Q: What does r²SCAN on r²SCAN+rVV10 geometries give for a surface Hf atom (bonded to 3 O and 3 F, and to Cl of the adsorbate; 2.1 Å below the adsorbate-free surface's top heavy atom) beside intact adsorbed TiCl4 on fluorinated m-HfO₂(1̄11) at a coverage of 18.3 F atoms nm⁻² (adsorbed at an areal density of 0.76/nm²) (remark: the surface is metastable, as it has a lower form; partly dissociated, with a bond stretched by over 18%; a bond of the surface opens)?
A: The ground-state partial charge on Hf from Bader analysis is 2.65 e and the QTAIM charge of Hf in the presence of the core hole, including the hole's charge is 2.78 e.

Task: estimate the r²SCAN result for an O atom (bonded to 4 Ga at 1.85 to 2.18 Å) in amorphous Ga-Zn oxide (Ga:Zn = 5:1) (defect-free, quenched sample 4) (remark: such values missed their lab check; a learned potential made the glass).
Answer: ¹⁷O quadrupolar coupling constant C_Q 4.17 MHz and asymmetry parameter of the nuclear quadrupole interaction 0.76

Task: estimate the PBEsol on HSE06 geometries result for Hg(Al) in w-AlN (charge +1, spin 1, about Cs symmetry, nucleus: Al with 4 N at 1.88 to 1.90 Å, 1.9 Å from the atom with the most spin).
Answer: ²⁷Al nuclear quadrupole coupling constant (NQCC) 3.89 MHz and Voronoi spin population of the atom 0.002 electrons

Q: What does LAK on r²SCAN geometries give for an O atom (bonded to 2 Ga and 1 Zn; 2.78 Å from the defect) at interstitial H (charge +1; as a hydroxyl; nearest metals Zn at 2.2 Å, Zn at 2.5 Å, Ga at 2.7 Å, Zn at 2.7 Å and Ga at 2.8 Å) in amorphous ternary oxide containing gallium and zinc in a mole ratio of 1 to 1 (remark: such values missed their lab check; a learned potential made the glass; includes a lasting rearrangement of the glass)?
A: The ¹⁷O quadrupolar coupling constant C_Q is 5.95 MHz.

Task: estimate the r²SCAN result for an O atom (bonded to 1 In and 2 Ga; 2.00 Å from the defect) at an O vacancy (charge +2; the missing O was bonded to 3 Ga; nearest metals Ga at 1.7 Å, Ga at 2.3 Å, Ga at 2.3 Å, Ga at 3.4 Å and Ga at 3.6 Å) in amorphous oxide with a metal composition of In:Ga:Zn = 1:4:1 (remark: such values missed their lab check; a learned potential made the glass).
Answer: ¹⁷O quadrupolar coupling constant C_Q 6.44 MHz and asymmetry parameter of the nuclear quadrupole interaction 0.25

Q: What does HSE give for Hf(Nb) in B-Nb₂O₅ (space group C2/c)?
A: The maximum stable charge state is 1 e and the lowest stable net charge is -1 e.

Q: What does r²SCAN+rVV10//rev-vdW-DF2 give for CHOH on Ru(0001) with 1.3 DMBD nm⁻² preadsorbed (1.59 nm² cell, dmbd: 2,3-dimethylbutadiene) (remark: the same calculation in rev-vdW-DF2 missed its lab check on clean surfaces; an adsorbed state may be short-lived; the clean surface's cell may differ in width)?
A: The ΔΔE_ads vs. clean surface (positive = weaker binding) is 0.08 eV.

Q: What does r²SCAN give for an O atom (of a hydroxyl; neighbours In at 2.13 Å (which has 5 O), In at 2.16 Å (5 O); H at 0.983 Å; 0.98 Å from the defect) at interstitial H (charge -1; as a hydroxyl; nearest metals In at 2.4 Å, In at 2.7 Å, In at 2.7 Å, In at 3.0 Å and Ga at 3.2 Å) in amorphous In-Ga-Zn oxide (In:Ga:Zn = 3:1:1) (remark: not checked against measurements; a learned potential made the glass; the structure isn't a minimum in HSE06; it may ionize in a larger cell; metals trap two of the electrons, and in HSE06 such forms are almost never as stable as charge +1; without the cell's charged background, about 0.2 eV higher per unit of positive charge; with the core hole its sign may differ)?
A: The initial-state chemical shift of the O 1s binding energy from its mean in the defect-free film is 0.74 eV and the ΔEB(O 1s, initial state) with respect to the same site in the defect-free cell is 1.05 eV.

Q: What does LAK ΔSCF on r²SCAN geometries give for a Ga atom (neighbours O at 1.81, 1.82 and 1.83 Å; H at 1.65 Å; nearest metal Zn at 2.89 Å; 1.65 Å from the defect) at an O vacancy holding two H (charge 0; as two H on metals; the missing O was bonded to 1 Ga and 3 Zn; nearest metals Ga at 1.8 Å, Zn at 2.0 Å, Zn at 2.7 Å, Zn at 2.8 Å and Zn at 3.1 Å) in amorphous ternary oxide containing gallium and zinc in a mole ratio of 1 to 5 (remark: not checked against measurements; a learned potential made the glass)?
A: The Ga 2p binding energy relative to the average for gallium in the defect-free film is -0.13 eV.

Q: What does DD-RSH-CAM give for Tiᵢ in rhombohedral zinc indium gallium oxide (ZnInGaO₄) (space group R3m) (remark: a lower state may be missing; a less sure level; less sure for a partly filled d or f shell; the host's gap may be too wide; the guest may have taken a host atom's site; this method missed its lab check)?
A: The (+4/+3) defect level above the top of the valence band is 3.27 eV.

Q: What does HSE give for a nearest-neighbor B(Mg)–F(O) pair in rock-salt MgO (charge +1, spin 1/2, about Cs symmetry, nucleus: O with 6 Mg at 2.10 to 2.12 Å, 3.0 Å from the atom with the most spin)?
A: The isotropic ¹⁷O hyperfine constant A_iso is -7.27 MHz, the anisotropic ¹⁷O hyperfine coupling constant b (A∥ = a + 2b) is -0.39 MHz, the ¹⁷O NQCC is 0.40 MHz, the nuclear quadrupole coupling asymmetry η is 0.00, the Voronoi spin population of the atom is 0.002 electrons and the s contribution to the site's PAW-sphere spin magnetisation is 0.001 electrons.

Q: What does r²SCAN give for N(O) in orthorhombic Si₂N₂O (space group Cmc2₁) (charge +1, Cs symmetry, atom: the defect's N, with 2 Si as neighbours)?
A: The ∠(Si–N–Si) is 159 °.

Q: What does DD-PBE0 on HSE06 geometries give for a vanadium dopant on a silicon site in β-Si₃N₄ (charge -1, spin 1, about Cs symmetry, nucleus: Si with 4 N at 1.68 to 1.75 Å, 2.95 Å from the atom with the most spin)?
A: The Voronoi spin population of the atom is 0.004 electrons.

Task: estimate the rev-vdW-DF2 result for an ordered monolayer of the phosphonic acid C7H9O3P (R-PO(OH)2 → RPO3H* + H*, R = benzyl, H* on a surface anion) on alpha-phase Al₂O₃ with a clean exposed (0001) plane (3.41 molecules/nm², 2 per cell) (remark: protons moved, so the layer isn't quite the equation's product; includes a rearrangement of the surface).
Answer: average number of bonds to the surface 2 per molecule and average adsorbate–substrate bond length d(O–Al) 1.81 angstrom

Task: estimate the binary-encounter-Bethe (BEB) theory on G0W0 levels//ωB97X-D3(BJ) result for gaseous GaH(NMe2)2 (name: bis(dimethylamido)hydridogallium) (remark: not checked against measurements).
Answer: total electron-impact ionization cross section at 50 eV 19.7 Å², total electron-impact ionization cross section at 70 eV 20.8 Å², total electron-impact ionization cross section at 100 eV 20.3 Å², total electron-impact ionization cross section at 200 eV 16.3 Å², total electron-impact ionization cross section at 500 eV 9.82 Å² and total electron-impact ionization cross section at 1000 eV 6.05 Å²

Task: estimate the r²SCAN+rVV10 result for scandium substituting for gallium at the 180-degree domain wall on (112̄0) in wurtzite GaN (armchair 180° wall, charge state 0, A = 114 Å² per defect, wall moved as a whole and held flat) (remark: not checked against measurements).
Answer: energy barrier for the DW to step through the point defect, easy direction of motion 2.066 eV, migration barrier for the domain-wall step through the defect, harder direction 2.067 eV, overall energy barrier for the domain wall to pass the defect, easier direction 2.392 eV, highest overall energy barrier for domain-wall motion past the defect in the harder direction 2.404 eV and barrier to domain-wall motion in the defect-free reference, same wall area 2.263 eV

Q: What does LAK on r²SCAN geometries give for an O atom (bonded to 3 Ga; 2.83 Å from the defect) at an O vacancy (charge 0; the missing O was bonded to 2 Ga and 1 Zn; nearest metals Zn at 1.5 Å, Ga at 1.6 Å, Ga at 1.8 Å, Ga at 3.1 Å and Ga at 3.3 Å) in amorphous Ga-Zn oxide (Ga:Zn = 2:1) (remark: such values missed their lab check; a learned potential made the glass)?
A: The ¹⁷O quadrupolar coupling constant C_Q is 5.08 MHz.

Q: What does HSE06 on r²SCAN geometries give for a Zn atom (neighbours O at 1.93, 1.98 and 2.04 Å; nearest metal Zn at 2.80 Å; 1.58 Å from the defect) at an O vacancy with one H 2.4 Å away (charge 0; as H on metal; the missing O was bonded to 1 Ga and 2 Zn; the metals nearest to the vacant site are Zn at 1.6 Å, Ga at 1.8 Å, Ga at 2.7 Å, Zn at 2.9 Å and Zn at 3.4 Å) in amorphous oxide with a metal composition of In:Ga:Zn = 1:3:6 (remark: not checked against measurements; a learned potential made the glass; the isotropic part lacks core polarization; this form is never the stable one in HSE06)?
A: The ⁶⁷Zn isotropic hyperfine parameter A_iso is 300 MHz, the smallest-magnitude principal value of the ⁶⁷Zn hyperfine tensor is 290 MHz, the principal ⁶⁷Zn HFCC (middle in magnitude) is 290 MHz and the ⁶⁷Zn hyperfine principal value (largest in magnitude) is 320 MHz.

Q: What does r²SCAN+rVV10 give for a surface Ta atom (bonded to 10 Ta, and to W and Cl of the adsorbate; 0.1 Å below the adsorbate-free surface's top heavy atom) beside the adsorbed product of the step WCl4* → WCl3* + Cl* (earlier: WCl5 dissociates at its bond to Cl) on bare Ta(110) surface (adsorbed at an areal density of 0.81/nm²) (remark: the product may have lower forms)?
A: The lower end of the Ta–Ta bond-length range is 2.70 angstrom, the largest bond length d(Ta–Ta) is 3.48 angstrom, the surface–adsorbate Ta–W bond length is 2.54 angstrom and the surface–adsorbate Ta–Cl bond length is 2.71 angstrom.

Q: What does r²SCAN give for an As-vacancy defect near the interface of pseudomorphically strained In₀.₅Al₀.₅As on In₀.₅Ga₀.₅As(001) (9.5 Å into the In0.5Ga0.5As from interface 2, at a site bonded to 2 Ga + 2 In, Fermi level at the VBM of In0.5Ga0.5As, against grey As) (remark: one site in one model; the defect moves or rebonds away from this site; not converged with the cell's size; not checked against measurements)?
A: The defect formation energy in charge state -3 is 4.84 eV.

Task: estimate the r²SCAN result for a Zn atom (bonded to 4 O; 3.15 Å from the defect) at an O vacancy holding one H (charge -1; as H on metal; the missing O was bonded to 2 In and 2 Zn; nearest metals Zn at 1.8 Å, In at 1.9 Å, In at 1.9 Å, Zn at 2.5 Å and Zn at 3.1 Å) in amorphous oxide with a metal composition of In:Ga:Zn = 5:1:6 (remark: not checked against measurements; a learned potential made the glass; the structure isn't a minimum in HSE06; metals trap two of the electrons, and in HSE06 such forms are almost never as stable as charge +1; without the cell's charged background, about 0.2 eV higher per unit of positive charge; with the core hole its sign may differ).
Answer: initial-state chemical shift of the Zn 1s binding energy from its mean in the defect-free film 0.41 eV and ΔEB(Zn 1s, initial state) with respect to the same site in the defect-free cell 0.05 eV

Q: What does transition-state theory on r²SCAN+rVV10 give for a single W atom adsorbed on the Mo(110) surface at a biaxial tensile strain of 1.5% (remark: not checked against measurements)?
A: The jump rate per path along the easiest diffusion direction at 25 °C is 0.81 s⁻¹, the jump rate per path along the easiest diffusion direction at 100 °C is 240 s⁻¹, the jump rate per path along the easiest diffusion direction at 250 °C is 150000 s⁻¹ and the jump rate per path along the easiest diffusion direction at 400 °C is 5.5e+06 s⁻¹.

Task: estimate the r²SCAN result for boron on the gallium sublattice at a threading edge dislocation with b = 1/3⟨11-20⟩ in hexagonal gallium nitride (GaN) (space group P6₃mc) (Burgers vector 1/3⟨11-20⟩, line along [0001], glide plane (1-100), core structure: 5/7 ring, one defect per 10.4 Å of line) (remark: this method missed its lab check in Si).
Answer: binding energy to the dislocation (positive = attractive) at a Fermi level 1.14 eV above the VBM 2.74 eV and binding energy to the dislocation (positive = attractive) at a Fermi level 1.99 eV above the VBM 2.74 eV

Q: What does r²SCAN-D4//ωB97X-D3(BJ) give for the oxidative addition reaction MoCl₄ + GeH₄ → MoH(GeH₃)Cl₄ in the gas phase (remark: the same calculation in ωB97M-V missed its lab check on transition metals' reaction enthalpies)?
A: The ΔH_rxn at 298 K is 105.2 kJ/mol.